Computed values

r²SCAN run on MgCN2 in R-3m, #166, -2% uniaxial strain along [11-20] finished: V/N = 10.7 Å³/atom
PBEsol run on Cu2Ni3Y in P6/mmm, #191 finished: elastic stiffness coefficient c33 = 293.6 GPa, elastic stiffness coefficient c44 = 68.77 GPa, Hill-averaged Poisson ratio = 0.302, polycrystalline longitudinal elastic wave velocity v_l = 5.564 km s⁻¹, polycrystalline transverse sound velocity = 2.962 km s⁻¹, Debye temperature (elastic) = 414.4 K
HSE06 run on Zn3CdMg2S6 in P3m1, #156 finished: ΔH_f = -0.95 eV atom⁻¹
r²SCAN run on ZnFr2F4 in I4/mmm, #139 (remark: without LO-TO splitting) finished: top zone-centre optical mode = 409 cm⁻¹